Calculated properties

ScSb3Se3Te3 (Cm), at 3 GPa by HSE06 -> computed minimum direct band gap 0.908 eV
trigonal Cs2PdC2 (P-3m1) by GW (G₀W₀@PBE) -> computed minimum direct band gap 2.427 eV
SrGaGeH (P3m1) by HSE06@PBE -> computed minimum direct band gap 1.008 eV
tetragonal TlPbClI2 (P4/mmm) by GW (G₀W₀@PBE) -> computed minimum direct band gap 1.894 eV
cubic boron monoarsenide, strained +2.25% in shear between [001] and [110] by GW (G₀W₀@PBE) -> computed minimum direct band gap 3.811 eV [measured: unstrained BAs (F-43m): smallest direct gap = 4.12 eV (298 K, ellipsometry)]
ZrHf2SSe5 (P3m1), +1% uniaxial strain along [0001], other dimensions held by HSE06@PBE -> computed minimum direct band gap 2.155 eV
CdBr2, sheet, on the lattice of CdCl2 by HSE06@PBE -> computed minimum direct band gap 4.337 eV
KCuTiN2 (P-4m2) by GW (G₀W₀@LDA) -> computed minimum direct band gap 2.122 eV